Calculated properties

AlTi6Zn (space group Pm-3) was studied in DFT-PBEsol, where its ρ(300 K) equals 40.3 uOhm cm.
Within hybrid DFT (HSE06), SiZn5 (space group P-62m) (lattice fixed to that of Cu5Si) is found to have a computed bandgap energy of 0.00 eV.
Fr2Na3Br4Cl (space group C2/m) was studied in DFT-PBEsol, where its compression modulus equals 17 GPa.
Within OFR2, Al4P3As (space group R3m) (-0.5% biaxial strain in the (0001) plane) is found to have a V/N of 20.8 Å³/atom.
AgLu3O6 (space group P-1) was studied in rev-vdW-DF2, where its computed direct band gap equals 1.206 eV.
half-Heusler AlLiSn (space group F-43m) was studied in DFT-PBEsol, where its formation energy per atom equals -0.20 eV/atom.
rhombohedral CNi3 was studied in MACE-MPA-0 (machine-learned potential), where its V/N equals 9.8 Å³/atom.
PdNO2F6 (space group Cmmm) (at 1.5 GPa) was studied in HSE06+D3(BJ), where its V/N equals 12.4 Å³/atom.
Hf3ZrMo6Cr2 (space group R3m) was studied in hybrid DFT (HSE06), where its V/N equals 17.0 Å³/atom.
Cu2Ga3La (space group P6/mmm) was studied in MACE-MPA-0 (machine-learned potential), where its V/N equals 17.7 Å³/atom.
Within DFT-PBEsol, AuCdCs2I (space group P4/nmm) (pressure: 4 GPa) is found to have a V/N of 33.2 Å³/atom.
CO8Ti3 (space group P1) was studied in HISS, where its computed direct band gap equals 6.021 eV and its directionally averaged hole effective mass (harmonic mean) equals 3.199 m_e.
Al6InN7 (space group R3m) (ε_[0001] = -0.5%, uniaxial) was studied in r²SCAN+D3(BJ), where its computed bandgap energy equals 1.84 eV.
Cs2Pd2RbS4Tl (space group Cm) was studied in TASK (remark: doubtful), where its CBM effective mass equals 1.45 m_e.
Within PBEsol+SOC, CuFePt2 (space group P4/mmm) is found to have a computed bandgap energy of 0.00 eV.
Within DFT (r2SCAN), Co4Mn3Sn (space group I4/mmm) is found to have a V/N of 12.3 Å³/atom.
β-O3Te ((10-10)-plane biaxial strain: +0.8%) was studied in DFT (r2SCAN) (remark: without LO-TO splitting), where its ω_max(Γ) equals 837 1/cm.
Within HISS, GeSi2Sn3 (space group Imm2) (remark: doubtful) is found to have a computed direct band gap of 0.406 eV.
Within PET-OMat-S (machine-learned potential), SeSnY2 (space group R-3m) is found to have a formation energy per atom of -1.26 eV/atom.
Within r²SCAN+SOC, As2B3In2Sb3 (space group Imm2) is found to have an electronic density of states near the Fermi level (within about 0.2 eV) of 0.125 states/eV per atom.
Mg2Si (space group Fm-3m) (+3% biaxial strain in the (110) plane, other dimensions held) was studied in DFT (r2SCAN), where its E_strained − E_unstrained equals 16.75 meV/atom and its mean biaxial stress (tension positive) equals 3.954 GPa.
Within MACE-MPA-0 (machine-learned potential), GeRh3Sc2 (space group R-3m) is found to have a compression modulus of 145 GPa.
PbSSeZn (space group P63mc) (pressure: 2 GPa) was studied in DFT (LDA) (remark: without LO-TO splitting), where its ω_max(Γ) equals 298 1/cm.
Ta3W2 (space group R-3m) was studied in hybrid DFT (HSE06) (remark: without LO-TO splitting), where its ω_max(Γ) equals 193 1/cm.
La3N2Se (space group C2/m) was studied in DFT-PBEsol, where its electronic density of states near the Fermi level (within about 0.4 eV) equals 0.246 states/eV per atom and its max. Γ phonon freq. (computed cell) equals 370.4 1/cm.
arsenopyrite-type AsFeTe (ε_[010] = -3%, uniaxial) was studied in HISS, where its lowest zone-center optical phonon frequency (negative if imaginary) equals 112.3 1/cm.
Within PET-OMat-S (machine-learned potential), SbGeSi6 (space group R3) (remark: without LO-TO splitting) is found to have an ω_max(Γ) of 445 1/cm.
Within DFT-PBEsol, AlCo6Cu3W2 (space group I4mm) is found to have a compression modulus of 221 GPa.
Within DFT (r2SCAN), Ag2Al3Cu (space group Cmmm) is found to have a volumetric mass density of 6.492 g/cm3, a mean nearest-neighbor separation of 2.724 Å, a unit-cell parameter a of 4.009 Å, a unit cell dimension b of 11.98 Å, a c of 3.837 Å and a ⟨d⟩ from the Ag site to its 14 NNs of 2.954 Å.
As2Cd (space group I4122) (ε_[110] = -1.6%, uniaxial) was studied in DFT (LDA) (remark: doubtful: the gap is so narrow that the bands may be crossed or inverted), where its computed direct band gap equals 0.724 eV.
Within DFT-PBEsol, BeCd2S4Se2Zn3 (space group P1) is found to have a CBM effective mass of 0.16 m_e.
Within AM05+U, Cd5S2SeTe2 (space group I-4m2) is found to have a V/N of 29.4 Å³/atom.